| Formula | Space group | System | Method | Average DOS within approximately ±0.2 eV of the Fermi level [states/eV per atom] |
|---|---|---|---|---|
| Sc$_3$Se$_2$Te$_2$ | C2/m | (001) surface plane, 13.6 Å film | hybrid DFT (HSE06) | 0.287 |